Computed values

When a MgAl₂O₄(110)/Ta(110) stack is calculated with r²SCAN+rVV10 (remark: this method missed its lab check), the film material's bulk static relative permittivity normal to the interface is 7.88 and the bulk ε∞,zz of the film material (z along the film normal) is 2.94.

We ran r²SCAN on Nb₃Pt on top of 3C-SiC(001) and found that its interfacial energy per unit area (γ_int) is 1.99 J m⁻².

We ran r²SCAN+rVV10 on Pnma ZrGe(001) on P63mc BeO(10-10) (remark: this method failed a lab check: work of separation) and found that its W_sep is 0.69 J m⁻².

We ran r²SCAN+rVV10 with HSE06 band edges on the NiTe₂/1L SnS₂ contact (remark: this method failed a lab check: a barrier's change between two contacts, against spectra) and found that its Schottky barrier height for electrons is 0.276 eV and its Schottky barrier height for holes is 2.188 eV.

We ran r²SCAN with HSE06 band edges on PtTe₂ on top of AlN(0001̄) (remark: this method failed its lab check) and found that its Schottky barrier height for electrons is 3.02 eV and its Schottky barrier height for holes is 2.59 eV.

We ran dielectric-dependent PBE0 on the 1L MoSe₂/a-Hf₀.₇Si₀.₃O₂ interface (remark: a learned potential made the glass; this method failed its lab check) and found that its calculated dielectric film band gap (Eg) is 6.900 eV.

When P63/mmc AuSn(10-10) on P63/mmc SrIn2P2(0001) is calculated with r²SCAN+rVV10 with HSE06 band edges (remark: this method failed a lab check: a barrier's change between two metals on one substrate), the Schottky barrier height for electrons is 0.88 eV and the Schottky barrier height for holes is 0.12 eV.

When a Cs₂P₃(111)/InSe(0001) [P6₃/mmc] stack is calculated with r²SCAN+rVV10, the W_sep is 0.27 J m⁻², the shortest nearest-neighbour distance across the interface is 3.63 Å and the interface dipole is -1.72 eV.

We ran r²SCAN+rVV10 with HSE06 band edges on Rb₂O(111) on top of orthorhombic BaTiO₃(100) and found that its barrier height for holes going from Rb₂O to BaTiO₃ is 2.02 eV and its barrier height for electrons going from BaTiO₃ to Rb₂O is 1.25 eV.

When a crystalline Hf₃W/a-Al₂O₃ gate stack, interfacial oxygen 7 nm⁻² is calculated with r²SCAN (remark: a learned potential made the glass), the separated-electrode WF is 3.654 eV and the unrelaxed interfacial separation energy per unit area is 2.621 J m⁻².

When C2/c NdNbO4(22-1) on P21/c La2SiO5(100) is calculated with r²SCAN+rVV10 with HSE06 band edges (remark: 4f levels left out), the barrier height for holes going from NdNbO₄ to La₂SiO₅ is -0.03 eV and the barrier height for electrons going from La₂SiO₅ to NdNbO₄ is -1.09 eV.

When (212)-oriented NiSi contact on (001)-oriented silicon, with sulfur substituted for silicon at the interface (1.69×10¹⁴ per cm²) is calculated with HSE06 (remark: a lone dopant may differ; an idealized interface; the same calculation in r2SCAN failed its lab check), the electron barrier change due to interface doping, ΦBn(doped) − ΦBn(clean) is -0.30 eV.

When Si0.09375Ge0.90625/AlAs0.9375Sb0.0625 on GaAs(110) is calculated with HSE06 + SOC, the barrier height for holes going from Si₀.₀₉₃₇₅Ge₀.₉₀₆₂₅ to AlAs₀.₉₃₇₅Sb₀.₀₆₂₅ is 1.040 eV, the calculated band gap Eg of Si₀.₀₉₃₇₅Ge₀.₉₀₆₂₅ is 0.745 eV and the calculated band gap Eg of AlAs₀.₉₃₇₅Sb₀.₀₆₂₅ is 1.765 eV.

We ran r²SCAN with hybrid band edges on the 4H-SiC/a-Lu₀.₉Ca₀.₁O₁.₄₅ interface (remark: a learned potential made the glass) and found that its hole tunneling barrier is 2.626 eV.

When amorphous SiO₂/predominantly crystalline HfO₂ with an oxide layer of 75% silver and 25% boron is calculated with r²SCAN with HSE06's opening (remark: a learned potential made the glass), the calculated band gap of the slab is 3.316 eV.

We ran r²SCAN with hybrid band edges on the 4H-SiC/a-Si₀.₈Ga₀.₂O₁.₃₈N₀.₃₅ interface (remark: a learned potential made the glass) and found that its hole tunneling barrier is 1.918 eV.